Calculated properties

Ba4ZnCdAs4 in Cm | DFT (PBEsol) | bulk modulus B 40 GPa
LiTaOsPb in #216 | PET-OMat-S (machine-learned potential) | bulk modulus B 162 GPa
Y2Sc2Si2N in I4/mmm | PET-OMat-S (machine-learned potential) | bulk modulus B 93 GPa
La2NiAg in #160 | PET-OMat-S (machine-learned potential) | bulk modulus B 44 GPa
Sn3Ge3Se2S2Te2 in #8 | PET-OMAD-S (machine-learned potential) | bulk modulus B 40 GPa
Ba2MgSeO6 in #225 | DFT (PBEsol) | bulk modulus B 128 GPa
Ta5TiN6 in #44 | DFT (PBEsol) | bulk modulus B 321 GPa
Ba2PdCu in #160 | MACE-MPA-0 (machine-learned potential) | bulk modulus B 12 GPa